{"formula": "Cu2GeTe3", "sg": "Imm2", "case": "+1% biaxial strain in the (010) plane", "xc": "PBEsol+D3(BJ)", "N(E) within ~0.2 eV of EF [states/eV per atom]": 0.205}
{"formula": "PdP₂", "sg": "C2/c, #15", "xc": "r2SCAN", "average distance from the Pd site to its 4 nearest neighbors [angstrom]": 2.347}
{"formula": "Ga₄NP₂As", "sg": "I4̄2m, #121", "case": "under +1.8% shear between [110] and [001]", "xc": "LDA", "strain energy [meV per atom]": 1.430, "tangential stress [GPa]": 1.437}
{"formula": "MgZn5S6", "sg": "Pmm2", "xc": "PBEsol", "static dielectric constant ε0": 8.6}